rhombohedral ordered Sr$_{0.5}$Ca$_{0.5}$O in No. 166, external pressure of 2 GPa; rigid-ion Morse (force field); volume: 14.9 Å³/atom
In4SbAs3 in P-43m; SCAN; volume: 29.8 Å³/atom